DFT results

Calculations on a carbon atom occupying a germanium lattice site in GeSi3 in Cmcm, No. 63 (under +2.4% of biaxial strain in the (010) plane, 1 in 8) with DFT-PBEsol yield a cell length a of 7.947 angstrom, a b of 10.48 angstrom, a cell parameter along the c axis of 3.974 angstrom, a ⟨d⟩ from the doped site to its 4 NNs of 2.034 angstrom and a volumetric strain based on volume per atom of -2.882 %.

With DFT (r2SCAN), we obtain for Te substituting for Sb (site 2 of 2) in Zn3Sb2 in P-1 (1 in 12) an average DOS within approximately ±0.4 eV of the Fermi level of 0.153 states/eV per atom.

With AM05, we obtain for the zirconium palladium platinum arsenide Zr3PdPt3As4 in Cm, No. 8 (remark: doubtful: it includes the strain energy of another functional's geometry) a Zr3Pt4As4–Zr3Pd4As4 mixing energy (I-42m endmembers as reference) of -1.528 meV atom⁻¹.

Calculations on the (11-20) surface plane of beryllium mercury zinc telluride Be2HgZnTe4 in P3m1, No. 156 (10.4 Å film) with vdW-DF3-opt1 yield an ionization energy of 5.18 eV.